Calculations on AgRuGa in Pmmm with HSE06 hybrid DFT yield a bulk modulus of 122 GPa.

With PET-OMat-S (machine-learned potential), we obtain for VCu₄ in C2/m (remark: not the ground state) a bulk modulus of 124 GPa.

Calculations on ZrPtIn₅ in P4/mmm with DFT (PBEsol) yield a bulk modulus of 92 GPa.

With r2SCAN meta-GGA, we obtain for Sc5AlN6 in P-3m1 a bulk modulus of 219 GPa.

Calculations on CdBeZn₂O₄ in I4̄2m with DFT (PBEsol) yield a bulk modulus of 146 GPa.

With DFT (PBEsol), we obtain for Zr₃ScV₄Ge₄ in I4mm a bulk modulus of 152 GPa.

With PET-OMat-S (machine-learned potential), we obtain for Y₄Co₄Si₃Ge in I4mm a bulk modulus of 88 GPa.

Calculations on TlSiS₃ in P3̄1m with PET-OMat-S+D3(BJ) (machine-learned potential) yield a bulk modulus of 25 GPa.

With PET-OMat-S (machine-learned potential), we obtain for SrCa₂Au in P4mm a bulk modulus of 21 GPa.

Calculations on Rb₂HgSe in Fm3̄m with vdW-DF yield a bulk modulus of 21 GPa.

With SG4, we obtain for SrPdP in I4₁md a bulk modulus of 86 GPa.

Calculations on Au₂PdInSb in P3m1 with PET-OMat-S (machine-learned potential) yield a bulk modulus of 78 GPa.

Calculations on CoPt₂Pd in P4/mmm with EAM (force field) yield a bulk modulus of 252 GPa.

Calculations on BaPb₂MgO in P4/mmm with r2SCAN meta-GGA yield a bulk modulus of 45 GPa.

Calculations on PdCuMg2 in P4/mmm with PET-OMAD-S (machine-learned potential) yield a bulk modulus of 84 GPa.

Calculations on TiNbN in P4/nmm with HSE06 hybrid DFT yield a bulk modulus of 241 GPa.

Calculations on Ba₂InSi₃ in Cm with PET-OMat-S (machine-learned potential) yield a bulk modulus of 32 GPa.

Calculations on YNi2Ge in R-3m with SevenNet-l3i5 (machine-learned potential) yield a bulk modulus of 108 GPa.

Calculations on In4GaN5 in Imm2 with PET-OMat-S (machine-learned potential) yield a bulk modulus of 126 GPa.

Calculations on Zr₂Si₂TeSe in P4mm with r2SCAN meta-GGA yield a bulk modulus of 55 GPa.

With PET-MAD-S 1.6 (machine-learned potential), we obtain for CuAlSiSe₄ in I4̄ a bulk modulus of 45 GPa.

Calculations on SrGa₂H₂ in P3̄m1 with DFT (PBEsol) yield a bulk modulus of 51 GPa.

Calculations on Ca₂PtCu₃ in R3̄m with PET-OMat-S (machine-learned potential) yield a bulk modulus of 79 GPa.

Calculations on CaZnSn in F4̄3m with HSE06 hybrid DFT yield a bulk modulus of 47 GPa.